First-principles data

## Sn$_2$GeSi [P3m1], neutral vacancy on the Sn sublattice (next to 1 Ge and 3 Si), supercell of 32 atoms
optB88-vdW results
DOS within ~0.4 eV of E$_F$: 0.261 states/eV per atom

## NbW$_2$Mo [Pmmm]
r²SCAN results
DOS within ~0.4 eV of E$_F$: 0.430 states/eV per atom

## Pd$_6$Ge$_2$Si [P3], As at the Ge position (9-fold site), 1 in every 6 substituted
r²SCAN results
DOS within ~0.4 eV of E$_F$: 0.181 states/eV per atom

## KLaAl$_8$ [C2/m]
PBEsol results
DOS within ~0.4 eV of E$_F$: 0.341 states/eV per atom

## HfAgGa$_2$ [P4/mmm]
r2SCAN+rVV10 results
DOS within ~0.4 eV of E$_F$: 0.325 states/eV per atom

## Hf3NbO8 [Pmm2], neutral Hf vacancy (site 1 of 2), 24-atom cell
PBEsol results
remark: doubtful
DOS within ~0.4 eV of E$_F$: 0.361 states/eV per atom

## Hf$_3$Zr$_4$ON$_6$ [P1], large pair separation
optB88-vdW results
DOS within ~0.4 eV of E$_F$: 0.328 states/eV per atom

## SnSi$_2$Ge$_3$ [P3m1], Sb at the Ge position (next to 3 Si and 1 Sn), 8.33% Sb-doped
PBE results
DOS within ~0.4 eV of E$_F$: 0.162 states/eV per atom